{"compound": "GeNSc6Sn", "space_group": "F-43m, #216", "method": "WC", "remark": "doubtful: it includes the strain energy of another functional's geometry", "energy of mixing from Sc6Sn2N and Sc6Ge2N in the Fm-3m structure [meV/atom]": 9.313}